DFT results

Compound; System; Functional; Remark; Result
thermal ALD, film: Al3Ta, starting surface: Al3Ta(110), Al-terminated, pulse sequence: Ta(CH3)3Cl2, AlCl3, H2; doses: 10 Pa for 2 s then 100 Pa for 10 s then 100 Pa for 10 s, with 5 s purges; a mean-field microkinetic model on RPBE//rev-vdW-DF2 (worse than guessing on published processes); "this model missed its lab check; growth from the precursor alone may be false; the model has no sink for the precursor's carbon, so any that stays limits growth; saturation is unsure, as dense layers rebuild the surface; no growth of Al3Ta; that may be false, as this functional puts deposition too far uphill; not yet steady"; "net growth per cycle (GPC) of Al at 200 °C -0.061 atoms/nm²; net growth per cycle (GPC) of Ta at 200 °C 0.00 atoms/nm²; net growth per cycle (GPC) of Al at 300 °C -0.0070 atoms/nm²; net growth per cycle (GPC) of Ta at 300 °C 0.00 atoms/nm²"
thermal ALD of RuAl on Al-terminated RuAl(100) from Ru(dmbd)(CO)3, then Al(N(CH3)2)3, then H2; doses: 10 Pa for 2 s then 100 Pa for 10 s then 100 Pa for 10 s, with 5 s purges, dmbd: 2,3-dimethylbutadiene; a mean-field microkinetic model on RPBE//rev-vdW-DF2 (worse than guessing on published processes); "this model missed its lab check; growth from the precursor alone may be false; the model has no sink for the precursor's carbon, so any that stays limits growth; the cycles deposit an excess of the co-reactant's metal; the co-reactant alone keeps depositing its own metal"; "net growth per cycle (GPC) of Al at 300 °C 11 atoms/nm²; net growth per cycle (GPC) of Ru at 300 °C 0.00 atoms/nm²; net growth per cycle (GPC) of Al at 400 °C 39 atoms/nm²; net growth per cycle (GPC) of Ru at 400 °C 0.00 atoms/nm²"
thermal ALD, film: Al3Ti, starting surface: Al3Ti(110), Al-terminated, pulse sequence: TiI4, Al(CH3)2Cl, H2; doses: 10 Pa for 2 s then 100 Pa for 10 s then 100 Pa for 10 s, with 5 s purges; a mean-field microkinetic model on r²SCAN+rVV10//rev-vdW-DF2 (worse than guessing on published processes); "this model missed its lab check; saturation is unsure, as dense layers rebuild the surface; the cycles deposit an excess of the co-reactant's metal, with solid C favoured; the amount may depend on the film's assumed reach; the co-reactant alone keeps depositing its own metal"; "net growth per cycle (GPC) of Al at 400 °C 430 atoms/nm²; net growth per cycle (GPC) of Ti at 400 °C 0.00 atoms/nm²"
thermal ALD Al3Sc film deposited by pulsing Sc(Me-amd)3 first, AlI3 second and H2 third onto Al3Sc(111) terminated by both Al and Sc; doses: 10 Pa for 2 s then 100 Pa for 10 s then 100 Pa for 10 s, with 5 s purges, Me-amd: N,N'-dimethylacetamidinate; a mean-field microkinetic model on optB88-vdW//rev-vdW-DF2 (worse than guessing on published processes); "this model missed its lab check; the precursor already loosens a ligand as it lands; the model has no sink for the precursor's carbon, so any that stays limits growth; saturation is unsure, as dense layers rebuild the surface; etching, with solid C favoured; that may be false, as this functional puts deposition too far uphill; the amount may depend on the film's assumed reach"; "net growth per cycle (GPC) of Al at 400 °C -11 atoms/nm²; net growth per cycle (GPC) of Sc at 400 °C -3.8 atoms/nm²"
thermal ALD of IrAl on Al/Ir-terminated IrAl(110) from IrCl(CO)3, then Al(N(CH3)2)3, then H2; doses: 10 Pa for 2 s then 100 Pa for 10 s then 100 Pa for 10 s, with 5 s purges; a mean-field microkinetic model on r²SCAN+rVV10//rev-vdW-DF2 (worse than guessing on published processes); "this model missed its lab check; growth from the precursor alone may be false; the model has no sink for the precursor's carbon, so any that stays limits growth; saturation is unsure, as dense layers rebuild the surface; unlimited, CVD-like growth from an endless supply of gas; the amount may depend on the film's assumed reach"; "net growth per cycle (GPC) of Al at 400 °C 200 atoms/nm²; net growth per cycle (GPC) of Ir at 400 °C 180 atoms/nm²"
thermal ALD of CoAl on Al/Co-terminated CoAl(110) from Co(iPr-amd)2, then Al(N(CH3)2)3, then H2; doses: 10 Pa for 2 s then 100 Pa for 10 s then 100 Pa for 10 s, with 5 s purges, iPr-amd: N,N'-diisopropylacetamidinate; a mean-field microkinetic model on r²SCAN+rVV10//rev-vdW-DF2 (worse than guessing on published processes); "this model missed its lab check; the precursor already loosens a ligand as it lands; the model has no sink for the precursor's carbon, so any that stays limits growth; the precursor may be bound too weakly, as this method favours another spin; the slab's lower magnetic state isn't used; the cycles deposit an excess of the co-reactant's metal, with solid AlN favoured"; "net growth per cycle (GPC) of Al at 300 °C 2.9 atoms/nm²; net growth per cycle (GPC) of Co at 300 °C 0.00 atoms/nm²"
thermal ALD of NiAl on Al/Ni-terminated NiAl(110) from Ni(acac)2, then Al(CH3)3; doses: 10 Pa for 2 s then 100 Pa for 10 s, with 5 s purges, acac: acetylacetonate; a mean-field microkinetic model on RPBE//rev-vdW-DF2 (worse than guessing on published processes); "this model missed its lab check; the model has no sink for the precursor's carbon, so any that stays limits growth; no growth of NiAl, with solid C favoured; that may be false, as this functional puts deposition too far uphill; not yet steady"; "net growth per cycle (GPC) of Al at 300 °C 0.023 atoms/nm²; net growth per cycle (GPC) of Ni at 300 °C 0.00 atoms/nm²"
TiBr4/Al(CH3)2Cl/H2 thermal ALD process for TiAl on Al-terminated γ-TiAl(110); doses: 10 Pa for 2 s then 100 Pa for 10 s then 100 Pa for 10 s, with 5 s purges; a mean-field microkinetic model on RPBE//rev-vdW-DF2 (worse than guessing on published processes); "this model missed its lab check; saturation is unsure, as dense layers rebuild the surface; no growth of TiAl; that may be false, as this functional puts deposition too far uphill"; "net growth per cycle (GPC) of Al at 100 °C -0.010 atoms/nm²; net growth per cycle (GPC) of Ti at 100 °C -0.010 atoms/nm²"
thermally driven ALD of RhAl by alternating exposure of the mixed aluminum/rhodium-terminated RhAl(110) surface to RhF6 and then Al(CH3CH(CH2)CH3)3; doses: 10 Pa for 2 s then 100 Pa for 10 s, with 5 s purges; a mean-field microkinetic model on optB88-vdW//rev-vdW-DF2 (worse than guessing on published processes); "this model missed its lab check; saturation is unsure, as dense layers rebuild the surface; no growth of RhAl, with solid AlF3 favoured; that may be false, as this functional puts deposition too far uphill; the co-reactant alone keeps depositing its own metal"; "net growth per cycle (GPC) of Al at 200 °C 0.00 atoms/nm²; net growth per cycle (GPC) of Rh at 200 °C 0.00 atoms/nm²; net growth per cycle (GPC) of Al at 300 °C 0.00 atoms/nm²; net growth per cycle (GPC) of Rh at 300 °C 0.00 atoms/nm²"